First-principles data

V3Ca2O8 in C2/m, gap: HSE06, wavelength: 589, thickness: 50
functional: r2SCAN+U with independent particles and HSE06's gap, where absorption reaches 1 per μm
remark: by direct transitions alone, 0.32 eV above the indirect gap
photon energy at which the absorption coefficient reaches 1 μm⁻¹: 2.78 eV

LiSbS2 in R-3
functional: r2SCAN with independent particles and HSE06's gap, where absorption reaches 1 per μm
remark: by direct transitions alone, 0.55 eV above the indirect gap
photon energy at which the absorption coefficient reaches 1 μm⁻¹: 2.09 eV

CsSbS2 in P2_1/c
functional: r2SCAN with independent particles and HSE06's gap, where absorption reaches 1 per μm
remark: by direct transitions alone, 0.17 eV above the indirect gap
photon energy at which the absorption coefficient reaches 1 μm⁻¹: 2.84 eV

Al2SeS in P3m1
functional: r2SCAN with independent particles and HSE06's gap, where absorption reaches 1 per μm
remark: by direct transitions alone, 0.08 eV above the indirect gap
photon energy at which the absorption coefficient reaches 1 μm⁻¹: 1.06 eV

lithium yttrium molybdate in P-1
functional: r2SCAN with independent particles and HSE06's gap, where absorption reaches 1 per μm
remark: by direct transitions alone, 0.06 eV above the indirect gap
photon energy at which the absorption coefficient reaches 1 μm⁻¹: 5.00 eV

K2Fe4O7 in P-31m, gap: HSE06, wavelength: 248, thickness: 500
functional: r2SCAN+U with independent particles and HSE06's gap, where absorption reaches 1 per μm
remark: by direct transitions alone, 0.52 eV above the indirect gap
photon energy at which the absorption coefficient reaches 1 μm⁻¹: 3.80 eV

boron subarsenide (B6As)
functional: r2SCAN+rVV10 with independent particles and HSE06's gap, where absorption reaches 1 per μm
remark: by direct transitions alone, 1.00 eV above the indirect gap
photon energy at which the absorption coefficient reaches 1 μm⁻¹: 4.40 eV

CuZn2GaTe4 in I-42m
functional: r2SCAN with independent particles and HSE06's gap, where absorption reaches 1 per μm
remark: by direct transitions alone, 0.12 eV above the indirect gap
photon energy at which the absorption coefficient reaches 1 μm⁻¹: 1.99 eV

Co3O2(BO3) in Pbam, gap: own, wavelength: 432, thickness: 500
functional: r2SCAN+U with independent particles and r2SCAN+U's gap, where absorption reaches 1 per μm
remark: 0.34 eV above the gap
photon energy at which the absorption coefficient reaches 1 μm⁻¹: 2.07 eV

CoTi2O5 in Cmcm
functional: r2SCAN+U with independent particles and r2SCAN+U's gap, where absorption reaches 1 per μm
remark: 0.43 eV above the gap
photon energy at which the absorption coefficient reaches 1 μm⁻¹: 2.82 eV

ZnMg2Te3 in Cc
functional: r2SCAN with independent particles and HSE06's gap, where absorption reaches 1 per μm
photon energy at which the absorption coefficient reaches 1 μm⁻¹: 2.89 eV

GaScSr2O5 in Ima2
functional: an independent-particle absorption spectrum (r2SCAN, shifted to HSE06's gap)
remark: 0.62 eV above the gap
photon energy at which the absorption coefficient reaches 1 μm⁻¹: 5.13 eV

Rh2O3(II)-type indium sesquioxide
functional: r2SCAN with independent particles and HSE06's gap, where absorption reaches 1 per μm
remark: 0.50 eV above the gap
photon energy at which the absorption coefficient reaches 1 μm⁻¹: 3.03 eV

In2TeSe4 in I4/m
functional: r2SCAN with independent particles and HSE06's gap, where absorption reaches 1 per μm
remark: by direct transitions alone, 0.16 eV above the indirect gap
photon energy at which the absorption coefficient reaches 1 μm⁻¹: 2.21 eV

V6Mg2Cu8BaO26 in Pm
functional: r2SCAN+U with independent particles and r2SCAN+U's gap, where absorption reaches 1 per μm
remark: 0.42 eV above the gap
photon energy at which the absorption coefficient reaches 1 μm⁻¹: 1.25 eV

Fe9O10 in P-1, gap: own, wavelength: 633, thickness: 200
functional: r2SCAN+U with independent particles and r2SCAN+U's gap, where absorption reaches 1 per μm
remark: by direct transitions alone, 0.13 eV above the indirect gap
photon energy at which the absorption coefficient reaches 1 μm⁻¹: 1.30 eV

chalcopyrite CuBS2
functional: r2SCAN+rVV10 with independent particles and HSE06's gap, where absorption reaches 1 per μm
remark: 0.60 eV above the gap
photon energy at which the absorption coefficient reaches 1 μm⁻¹: 3.34 eV

wolframite-type magnesium tungsten oxide in P2/c, gap: HSE06, wavelength: 1000, thickness: 500
functional: r2SCAN with independent particles and HSE06's gap, where absorption reaches 1 per μm
remark: by direct transitions alone, 0.09 eV above the indirect gap
photon energy at which the absorption coefficient reaches 1 μm⁻¹: 5.05 eV

BaNd2S4 in I-42d
functional: r2SCAN with independent particles and HSE06's gap, where absorption reaches 1 per μm
remark: by direct transitions alone, 0.41 eV above the indirect gap
photon energy at which the absorption coefficient reaches 1 μm⁻¹: 3.18 eV

ordered ZnSe0.5S0.5 in P-4m2
functional: r2SCAN with independent particles and HSE06's gap, where absorption reaches 1 per μm
photon energy at which the absorption coefficient reaches 1 μm⁻¹: 2.73 eV

NbLiCs2Te4 in Fddd
functional: r2SCAN+rVV10 with independent particles and HSE06's gap, where absorption reaches 1 per μm
photon energy at which the absorption coefficient reaches 1 μm⁻¹: 1.96 eV

zinc silicate in R-3, gap: own, wavelength: 589, thickness: 500
functional: r2SCAN with independent particles and r2SCAN's gap, where absorption reaches 1 per μm
remark: 0.35 eV above the gap
photon energy at which the absorption coefficient reaches 1 μm⁻¹: 3.84 eV

V3Mg2O8 in P6_3mc
functional: r2SCAN+U with independent particles and r2SCAN+U's gap, where absorption reaches 1 per μm
photon energy at which the absorption coefficient reaches 1 μm⁻¹: 0.94 eV

CuSbS3 in P2_1/c
functional: r2SCAN+rVV10 with independent particles and HSE06's gap, where absorption reaches 1 per μm
remark: by direct transitions alone, 0.15 eV above the indirect gap
photon energy at which the absorption coefficient reaches 1 μm⁻¹: 1.88 eV

ZnMnFe4O8 in F-43m, gap: HSE06, wavelength: 589, thickness: 500
functional: r2SCAN+U with independent particles and HSE06's gap, where absorption reaches 1 per μm
remark: 0.43 eV above the gap
photon energy at which the absorption coefficient reaches 1 μm⁻¹: 2.38 eV

ordered GaTe0.5S0.5 in P3m1
functional: r2SCAN with independent particles and HSE06's gap, where absorption reaches 1 per μm
remark: by direct transitions alone, 1.09 eV above the indirect gap
photon energy at which the absorption coefficient reaches 1 μm⁻¹: 2.42 eV

CrGaTeO6 in P4_2nm, gap: HSE06, wavelength: 589, thickness: 500
functional: r2SCAN+U with independent particles and HSE06's gap, where absorption reaches 1 per μm
remark: by direct transitions alone, 0.70 eV above the indirect gap
photon energy at which the absorption coefficient reaches 1 μm⁻¹: 4.27 eV

MnWO4 in P2/c
functional: r2SCAN+U with independent particles and r2SCAN+U's gap, where absorption reaches 1 per μm
remark: by direct transitions alone, 0.12 eV above the indirect gap
photon energy at which the absorption coefficient reaches 1 μm⁻¹: 2.71 eV

BeZn3S4 in R3m
functional: r2SCAN with independent particles and HSE06's gap, where absorption reaches 1 per μm
photon energy at which the absorption coefficient reaches 1 μm⁻¹: 3.79 eV

TbVO3 in Pnma
functional: r2SCAN+U with independent particles and r2SCAN+U's gap, where absorption reaches 1 per μm
photon energy at which the absorption coefficient reaches 1 μm⁻¹: 1.58 eV

stibioclaudetite (SbAsO3)
functional: r2SCAN with independent particles and HSE06's gap, where absorption reaches 1 per μm
remark: by direct transitions alone, 0.12 eV above the indirect gap
photon energy at which the absorption coefficient reaches 1 μm⁻¹: 4.58 eV

CsSb2S4 in P-1
functional: r2SCAN+rVV10 with independent particles and HSE06's gap, where absorption reaches 1 per μm
remark: by direct transitions alone, 0.51 eV above the indirect gap
photon energy at which the absorption coefficient reaches 1 μm⁻¹: 2.43 eV